Simulation summary

HSE predicts that the Al–Al complex (AlZr–AlZr) in monoclinic ZrO₂ (spin-1/2 center with charge -1 and roughly C1 symmetry) (remark: this charge is never the stable one) has a total net spin on aluminum atoms of -0.01 electrons, a total net spin on oxygen atoms of 1.02 electrons and a total net spin on zirconium atoms of -0.01 electrons.
HSE gives Os incorporated on the Al sublattice (OsAl) in wurtzite AlN [No. 186] (0 charge state, S = 1/2, symmetry close to Cs) a total net spin on aluminum atoms of 0.09 electrons, a total net spin on nitrogen atoms of 0.26 electrons and a total net spin on osmium atoms of 0.65 electrons.
DD-PBE0 on HSE06 geometries predicts that Ru incorporated on the Al sublattice (RuAl) in corundum (Al₂O₃) (spin-3/2 center with charge +2 and roughly C3 symmetry) has a total net spin on aluminum atoms of 0.04 electrons, a total net spin on oxygen atoms of 0.80 electrons and a total net spin on ruthenium atoms of 2.16 electrons.
DD-PBE0 on HSE06 geometries predicts that Al on Zr's site next to Ta on Hf's site in HfZrO4 [Pc] (polar orthorhombic phase, Hf and Zr in alternate (001) planes, charge -1, spin 1/2, about C1 symmetry) has a total net spin on aluminum atoms of 0.00 electrons, a total net spin on hafnium atoms of 0.04 electrons, a total net spin on oxygen atoms of 0.24 electrons, a total net spin on tantalum atoms of 0.67 electrons and a total net spin on zirconium atoms of 0.05 electrons.